Computed values

HfTiN (Cmmm) was studied in DFT-PBE, where its N(E) within ~0.2 eV of EF equals 0.462 states/eV per atom. Within DFT-HSE06, a neutral vacancy on the P sublattice (V_P) in pyrite-type platinum diphosphide (simulation box of 24 atoms) (remark: doubtful: the moment doesn't fit the electron count, so bands are partly filled on this k-mesh) is found to have a calculated largest Eg near the Fermi energy of 0.433 eV, a calculated gap between the highest occupied and lowest unoccupied levels of 0.000 eV, a net spin magnetic moment per cell of 0.750 μB and a maximum site-projected spin moment of 0.138 μB.